Computed values

When a neutral Ni vacancy (3-fold site) in HfTi2Ni2Si3 [Pm] (32-atom cell) is calculated with DFT (r2SCAN), the average nearest-neighbor outward relaxation at the defect site is -0.150 Å and the maximum displacement of a host atom from its unrelaxed position is 0.548 Å. We ran DFT (r2SCAN) on a neutral Ti vacancy (15-fold site) in Ti3SnC [Cmcm] (30-atom cell) and found that its average nearest-neighbor outward relaxation at the defect site is 0.037 Å and its maximum displacement of a host atom from its unrelaxed position is 0.080 Å. When a neutral vacancy on the Zn sublattice in trigonal ordered Mg₀.₅Zn₀.₅O [#156] (36-atom cell) is calculated with DFT (r2SCAN), the average nearest-neighbor outward relaxation at the defect site is 0.236 Å and the maximum displacement of a host atom from its unrelaxed position is 0.388 Å. When neutral antisite Pt on the Al sublattice in tetragonal Y₂PtAl intermetallic [#123] (32-atom cell) is calculated with DFT (r2SCAN), the average nearest-neighbor outward relaxation at the defect site is 0.000 Å and the maximum displacement of a host atom from its unrelaxed position is 0.176 Å.